DFT results

Formula, Space group, Functional, Result
Sr3Ga3Ge2NbO14, P321, r²SCAN, mean on site force constant (Sr) 107 N/m; mean on site force constant (Ga) 354 N/m; mean on site force constant (Ge) 606 N/m; mean on site force constant (Nb) 451 N/m; mean on site force constant (O) 240 N/m
sodalite-type Li4Be3(PO4)3Cl, -, r²SCAN, mean on site force constant (Li) 61 N/m; mean on site force constant (Be) 270 N/m; mean on site force constant (P) 1075 N/m; mean on site force constant (O) 388 N/m; mean on site force constant (Cl) 45 N/m
SrFeSbO5, C2/c, r2SCAN+U, mean on site force constant (Sr) 118 N/m; mean on site force constant (Fe) 346 N/m; mean on site force constant (Sb) 573 N/m; mean on site force constant (O) 219 N/m
KFeMo2O8, C2/c, r2SCAN+U, mean on site force constant (K) 36 N/m; mean on site force constant (Fe) 230 N/m; mean on site force constant (Mo) 976 N/m; mean on site force constant (O) 260 N/m
NaCd2Zn2P3, R-3m, r²SCAN, mean on site force constant (Na) 29 N/m; mean on site force constant (Cd) 74 N/m; mean on site force constant (Zn) 100 N/m; mean on site force constant (P) 127 N/m
CaTe2O5, Pbcn, r²SCAN, mean on site force constant (Ca) 148 N/m; mean on site force constant (Te) 479 N/m; mean on site force constant (O) 205 N/m
Cu2ZnSiSe3S, Cm, r²SCAN, mean on site force constant (Cu) 69 N/m; mean on site force constant (Zn) 89 N/m; mean on site force constant (Si) 230 N/m; mean on site force constant (Se) 153 N/m; mean on site force constant (S) 166 N/m
Cs2AgAuCl6, I4/mmm, r2SCAN+rVV10, mean on site force constant (Cs) 21 N/m; mean on site force constant (Ag) 98 N/m; mean on site force constant (Au) 247 N/m; mean on site force constant (Cl) 67 N/m
PdAl2, Fm-3m, r²SCAN, mean on site force constant (Pd) 139 N/m; mean on site force constant (Al) 98 N/m
AgVAsO6, C2/c, r²SCAN, mean on site force constant (Ag) 158 N/m; mean on site force constant (V) 395 N/m; mean on site force constant (As) 485 N/m; mean on site force constant (O) 241 N/m
NiZr6Cl15, Im-3m, r²SCAN, mean on site force constant (Ni) 181 N/m; mean on site force constant (Zr) 187 N/m; mean on site force constant (Cl) 79 N/m
BaMn2AsP, I4mm, r²SCAN, mean on site force constant (Ba) 47 N/m; mean on site force constant (Mn) 116 N/m; mean on site force constant (As) 118 N/m; mean on site force constant (P) 115 N/m
Sr2PbZrO6, P21/c, r²SCAN, mean on site force constant (Sr) 107 N/m; mean on site force constant (Pb) 353 N/m; mean on site force constant (Zr) 338 N/m; mean on site force constant (O) 152 N/m
BaBi2F12, P-1, r2SCAN+rVV10, mean on site force constant (Ba) 84 N/m; mean on site force constant (Bi) 645 N/m; mean on site force constant (F) 129 N/m
TbVO4, I41/amd, r²SCAN, mean on site force constant (Tb) 216 N/m; mean on site force constant (V) 821 N/m; mean on site force constant (O) 247 N/m
MgMn2(PO4)2, P-1, r2SCAN+U, mean on site force constant (Mg) 164 N/m; mean on site force constant (Mn) 144 N/m; mean on site force constant (P) 1007 N/m; mean on site force constant (O) 336 N/m
SmPd2Ge2, I4/mmm, r²SCAN, mean on site force constant (Sm) 76 N/m; mean on site force constant (Pd) 99 N/m; mean on site force constant (Ge) 142 N/m
Ag5(PO4)Se, P4/nmm, r²SCAN, mean on site force constant (Ag) 66 N/m; mean on site force constant (P) 889 N/m; mean on site force constant (O) 294 N/m; mean on site force constant (Se) 94 N/m
ZnMnF6, R-3, r2SCAN+U, mean on site force constant (Zn) 164 N/m; mean on site force constant (Mn) 633 N/m; mean on site force constant (F) 152 N/m
Ca2V3O8, C2/m, r2SCAN+U, mean on site force constant (Ca) 137 N/m; mean on site force constant (V) 370 N/m; mean on site force constant (O) 211 N/m
CrSiF6·4H2O, P21/c, r2SCAN+U+rVV10, mean on site force constant (Cr) 249 N/m; mean on site force constant (H) 274 N/m; mean on site force constant (Si) 626 N/m; mean on site force constant (O) 602 N/m; mean on site force constant (F) 176 N/m
C15 HfNi2, -, r²SCAN, mean on site force constant (Hf) 126 N/m; mean on site force constant (Ni) 158 N/m
BaCaV2O7, Pnma, r²SCAN, mean on site force constant (Ba) 76 N/m; mean on site force constant (Ca) 130 N/m; mean on site force constant (V) 809 N/m; mean on site force constant (O) 244 N/m
InPO4, I41/amd, r²SCAN, mean on site force constant (In) 230 N/m; mean on site force constant (P) 972 N/m; mean on site force constant (O) 339 N/m
C14H24Cl12MnN8Nb6, Fm-3m, r2SCAN+rVV10, mean on site force constant (Mn) 102 N/m; mean on site force constant (Nb) 335 N/m; mean on site force constant (C) 792 N/m; mean on site force constant (N) 687 N/m; mean on site force constant (H) 234 N/m; mean on site force constant (Cl) 108 N/m
BaZnSn, P63/mmc, r²SCAN, mean on site force constant (Ba) 48 N/m; mean on site force constant (Zn) 63 N/m; mean on site force constant (Sn) 84 N/m
FeCo, Fd-3m, r²SCAN, mean on site force constant (Fe) 190 N/m; mean on site force constant (Co) 174 N/m
BaPtGe3, I4mm, r²SCAN, mean on site force constant (Ba) 89 N/m; mean on site force constant (Pt) 135 N/m; mean on site force constant (Ge) 98 N/m
NaTa3O8, Ibam, r²SCAN, mean on site force constant (Na) 31 N/m; mean on site force constant (Ta) 503 N/m; mean on site force constant (O) 258 N/m
Ac2GeCl2, P-3m1, r2SCAN+rVV10, mean on site force constant (Ac) 93 N/m; mean on site force constant (Ge) 85 N/m; mean on site force constant (Cl) 55 N/m
Mg3Se2S, Immm, r²SCAN, mean on site force constant (Mg) 67 N/m; mean on site force constant (Se) 99 N/m; mean on site force constant (S) 90 N/m
Ba2YInS5, Cmc21, r2SCAN+rVV10, mean on site force constant (Ba) 77 N/m; mean on site force constant (Y) 136 N/m; mean on site force constant (In) 156 N/m; mean on site force constant (S) 99 N/m